compound, system, functional, remark, result
"Sc(OH)2(H2O)–NHSc(OH)2(H2O) + H3O⁺(aq) (Sc–N acid hydrolysis, ScN cluster model)", "3 extra explicit H2O, [etchant] = 1 M, hydrolysis pathway", r²SCAN-D4/SMD//B3LYP-D4, "this method missed its lab check; includes the metal's uptake of water; the metal may hold too few waters; forms with a further bridge, which can be much lower, were left out", "ΔG(separated reactants → reactant complex) at 25 °C -102.8 kJ/mol; Gibbs energy of the transition state relative to the separated reactants (Sc-N breaks and H transfer, 25 °C) -51.3 kJ/mol; ΔG of the product complex vs. separated reactants (25 °C) -147.4 kJ/mol"
breaking of the Si–Cl bond in SiCl(OH)2-Cl by aqueous HF2⁻, "1 M etchant, 3 more waters treated explicitly, associative channel", DLPNO-CCSD(T)/CBS//B3LYP-D4 plus ωB97M-V/SMD solvation, this method missed its lab check, "ΔG(separated reactants → reactant complex) at 25 °C 3.4 kJ/mol; Gibbs free energy of the first transition state (Si-F bond formation) relative to the separated reactants at 25 °C 37.5 kJ/mol; free energy ΔG of the reaction intermediate referenced to infinitely separated reactants (adduct, 25 °C) -18.7 kJ/mol; Gibbs free energy of TS2 (Si–Cl bond cleavage) relative to the separated reactants at 25 °C -12.2 kJ/mol; ΔG of the product complex vs. separated reactants (25 °C) -71.6 kJ/mol"
the aqueous cleavage of the Si-O bond of Si(OSiH3)2(NH2)-OSiH3 (a cluster model of silicon oxynitride) by water, "3 further explicit waters, in pure water, associative path", LC-ωPBE-D3(BJ)/SMD//B3LYP-D4, this method missed its lab check, "ΔG(separated reactants → reactant complex) at 25 °C 23.3 kJ/mol; first transition-state Gibbs energy referenced to infinitely separated reactants (silicon–oxygen bond formation and 3 hydrogen transfers, 25 °C) 79.4 kJ/mol; free energy ΔG of the reaction intermediate referenced to infinitely separated reactants (adduct, 25 °C) -8.3 kJ/mol; Gibbs free energy ΔG at 25 °C of the second transition state, in which the Si–O bond breaks and H is transferred, referenced to infinitely separated reactants 70.4 kJ/mol; ΔG of the product complex vs. separated reactants (25 °C) 3.8 kJ/mol"
Si–H bond scission by HF2⁻(aq) in the SiGeSn model cluster Si(SiH3)(SnH3)(OH)–H, "with 3 extra water molecules treated explicitly, 1 mol L⁻¹ etchant, direct pathway involving no adduct", LC-ωPBE-D3(BJ)/SMD//B3LYP-D4, this method missed its lab check, ΔG(separated reactants → reactant complex) at 25 °C 23.0 kJ/mol; free energy barrier measured from the isolated reactants at 25 °C for forming Si–F and breaking Si–H with 3 H transfers 127.6 kJ/mol; ΔG of the product complex vs. separated reactants (25 °C) -53.2 kJ/mol
cleavage of the Si–O bond in the Zr silicate model cluster Si(OH)3-OZr(OH)3 by aqueous OH⁻, "1 M etchant, 3 more waters treated explicitly, associative channel", ωB97M-V/SMD//B3LYP-D4, "this method missed its lab check; includes the metal's uptake of water; the metal may hold too few waters; forms with a further bridge, which can be much lower, were left out", "ΔG(separated reactants → reactant complex) at 25 °C -75.1 kJ/mol; Gibbs free energy of the first transition state (Si-O bond formation) relative to the separated reactants at 25 °C 1.4 kJ/mol; G_rel of the 1st intermediate (adduct, T = 25 °C, referenced to separated reactants) -4.0 kJ/mol; G(INT2, adduct) − G(separated reactants) at 25 °C -32.3 kJ/mol; Gibbs free energy change from the isolated reactants to transition state 3 (silicon–oxygen bond scission) at 25 °C -17.4 kJ/mol; ΔG of the product complex vs. separated reactants (25 °C) -53.7 kJ/mol"
Si–N bond cleavage by aqueous OH⁻ in the silicon nitride cluster model Si(NH2)2F-NH2, "1 M etchant, 3 more waters treated explicitly, associative channel", PBE0-D3(BJ)/SMD//B3LYP-D4, this method missed its lab check, "ΔG(separated reactants → reactant complex) at 25 °C 25.9 kJ/mol; G(TS1) − G(separated reactants) for Si–O bond formation with H transfer at 25 °C 64.2 kJ/mol; G_rel of the 1st intermediate (adduct, T = 25 °C, referenced to separated reactants) 4.7 kJ/mol; ΔG(separated reactants → TS2) at 25 °C (H transfer) 6.2 kJ/mol; G(INT2, adduct) − G(separated reactants) at 25 °C -2.6 kJ/mol; Gibbs energy of the third reaction intermediate (adduct) minus the summed Gibbs energies of the individual reactants at 25 °C -4.2 kJ/mol"
breaking of the Si–N bond by two molecules of aqueous HF in a Si(OH)3-NHSiH3 cluster representing silicon nitride, "explicit solvation by 3 extra waters, 1 molar etchant in preassociated form, associative channel", r²SCAN-D4/SMD//B3LYP-D4, this method missed its lab check, "ΔG(separated reactants → reactant complex) at 25 °C 13.9 kJ/mol; G(TS1) − G(separated reactants) for Si–F bond formation with H transfer at 25 °C 28.4 kJ/mol; free energy ΔG of the reaction intermediate referenced to infinitely separated reactants (adduct, 25 °C) -11.4 kJ/mol; Gibbs free energy of TS2 (Si–N bond cleavage) relative to the separated reactants at 25 °C -6.3 kJ/mol; ΔG of the product complex vs. separated reactants (25 °C) -59.9 kJ/mol"
aqueous cleavage of the Si-H bond of Si(SiH3)(NH2)(OH)-H (a cluster model of silicon with nitrogen) by HF2⁻, "1 M etchant, 3 more waters treated explicitly, associative channel", LC-ωPBE-D3(BJ)/SMD//B3LYP-D4, this method missed its lab check, "ΔG(separated reactants → reactant complex) at 25 °C 26.0 kJ/mol; Gibbs free energy of the first transition state (Si-F bond formation) relative to the separated reactants at 25 °C 37.8 kJ/mol; G_rel of the 1st intermediate (adduct, T = 25 °C, referenced to separated reactants) -21.0 kJ/mol; Gibbs free energy of TS2 (Si–O bond formation with H transfer) relative to the separated reactants at 25 °C 53.7 kJ/mol; G(INT2, adduct) − G(separated reactants) at 25 °C 18.4 kJ/mol; Gibbs energy of the third transition state relative to the separated reactants (Si-H breaks and H transfer, 25 °C) 48.3 kJ/mol"